gaseous SiH2(NCMe), name: (acetonitrile)dihydridosilicon
functional: ωB97M-V//ωB97X-D3(BJ)
Si 3p character of the excess-electron orbital in the fragmented anion: 98 %
root-mean-square (RMS) radius of the attached electron's orbital in the fragmented anion: 2.0 Å

amorphous InGaZnO4, O atom (bonded to 1 In, 1 Ga and 2 Zn; 2.42 Å from the defect) at an O vacancy holding one H (charge -1; as H on metal; the missing O was bonded to 2 In and 1 Zn; nearest metals In at 2.0 Å, In at 2.1 Å, Zn at 2.4 Å, Ga at 2.8 Å and Ga at 2.9 Å)
functional: r²SCAN
remark: such values missed their lab check; a learned potential made the glass; metals trap two of the electrons, and in HSE06 such forms are almost never as stable as charge +1
C_Q(¹⁷O): 2.76 MHz
asymmetry parameter η of the electric field gradient tensor: 0.66